Calculated properties

Q: What does r2SCAN+D3(BJ) give for monoclinic Se₃SnTeV (space group Cm, no. 8)?
A: The spin polarisation near the Fermi level is 48.77 % and the largest spin moment on one atom is 1.656 μB.

Task: estimate the DFT (PBEsol) result for cubic Au₂MoO₄ (space group Fd3̄m, no. 227) (remark: without LO-TO splitting).
Answer: highest zone-center phonon 793 cm-1

Q: What does PET-MAD-S 1.6 (machine-learned potential) give for ScAl3N4 (space group P-43m)?
A: The longitudinal speed of sound in a polycrystal is 9.607 km/s, the transverse speed of sound in a polycrystal is 5.300 km/s and the elastic Debye temperature is 781.1 K.

Q: What does MACE-MPA-0 (machine-learned potential) give for monoclinic Hf₄O₄Ti₃Zr (space group Cm, no. 8) (-0.8% isotropic strain within the (010) plane)?
A: The volume is 14.2 Å³/atom.

Task: estimate the MACE-MPA-0 (machine-learned potential) result for tetragonal FeNi₄Pt₄ (space group I4/mmm, no. 139) (remark: without LO-TO splitting).
Answer: highest zone-center phonon 242 cm-1

Task: estimate the MACE-MPA-0 (machine-learned potential) result for Ga7P3As4 (space group R3m).
Answer: elastic constant C44 34.64 GPa, Poisson's ratio (Hill average) 0.274, Vickers hardness (empirical estimate) 5.857 GPa, longitudinal speed of sound in a polycrystal 5.173 km/s, transverse speed of sound in a polycrystal 2.885 km/s and elastic Debye temperature 339.2 K

Q: What does PET-OMat-S (machine-learned potential) give for cubic AgBC₄N₄ (silver tetracyanoborate) (space group P4̄3m, no. 215) (P = 3 GPa)?
A: The volume is 18.0 Å³/atom.

Q: What does r2SCAN+D3(BJ)-ATM+SOC give for tetragonal AlW₄ (space group I4/m, no. 87)?
A: The density of states within about 0.2 eV of the Fermi level is 0.466 states/eV per atom.

Q: What does DFT (PBEsol) give for tetragonal O₄Te₃U₄ (space group I4/mmm, no. 139) (uniaxial strain ∥ [001]: +3%) (remark: doubtful)?
A: The density of states within about 0.4 eV of the Fermi level is 1.772 states/eV per atom and the spin polarisation near the Fermi level is 93.56 %.

Task: estimate the r2SCAN meta-GGA result for trigonal Cl₆CsHgIn (space group P312, no. 149).
Answer: shear modulus (Hill average) 5.10 GPa, Young's modulus (Hill average) 13.86 GPa, elastic constant C11 29.35 GPa, elastic constant C12 17.64 GPa and elastic constant C13 11.50 GPa

Task: estimate the HSE06 hybrid DFT result for Ruddlesden–Popper O₇Sr₃V₂.
Answer: largest spin moment on one atom 1.064 μB

Q: What does DD-r2SCANH give for NaLiNb2Te4 (space group P-3m1) (on the lattice of NaLiNb2Se4)?
A: The computed smallest direct gap is 1.623 eV.

Task: estimate the rigid-ion Morse (force field) result for monoclinic BaMg₂O₇Si₂ (space group C2/c, no. 15) (uniaxial strain ∥ [100]: +2%).
Answer: energy relative to the unstrained cell 1.056 meV/atom and uniaxial stress, positive in tension 1.266 GPa

Task: estimate the HSE12s result for Cu4NiSn (space group C2) (on the lattice of Cu4AuSn).
Answer: computed band gap 0.00 eV

Q: What does DFT (PBEsol) give for monoclinic As₄BeGeSiZn (space group C2, no. 5) (C2 atomic arrangement)?
A: The formation energy is -0.15 eV/atom.

Task: estimate the DFT (PBEsol) result for monoclinic GeMg₂O₆Si (space group Cc, no. 9) (uniaxial strain ∥ [001]: +1.2%).
Answer: volume 10.6 Å³/atom

Task: estimate the BEEF-vdW result for FeSi-type chromium monosilicide.
Answer: density of states within about 0.2 eV of the Fermi level 1.090 states/eV per atom

Task: estimate the r2SCAN+rVV10 result for tetragonal AgF₃Rb (space group I4/mcm, no. 140).
Answer: density of states within about 0.4 eV of the Fermi level 0.268 states/eV per atom

Q: What does PET-OMat-S (machine-learned potential) give for Ca2GeAs2 (space group Cmc21) (remark: without LO-TO splitting)?
A: The highest zone-center phonon is 239 cm-1.

Q: What does DFT (PBEsol) give for orthorhombic Ir₂Mn₃Ni₆Pd (space group Pmm2, no. 25)?
A: The magnetic moment is 0.96 μB/atom.

Task: estimate the LDA (VWN) result for tetragonal NbRu₃VW (space group P4mm, no. 99).
Answer: density of states within about 0.2 eV of the Fermi level 0.974 states/eV per atom

Task: estimate the HSE06 hybrid DFT result for monoclinic MoNbSe₈Ti₂ (space group Cm, no. 8).
Answer: largest spin moment on one atom 0.505 μB

Q: What does DFT (PBEsol) give for trigonal CaHfN₂O₈ (space group P3̄, no. 147) (remark: doubtful)?
A: The hole mass (harmonic mean over directions) is 1.739 m_e.

Q: What does EV93 give for cubic LiNbRhTl (space group F4̄3m, no. 216)?
A: The hole mass (harmonic mean over directions) is 0.318 m_e.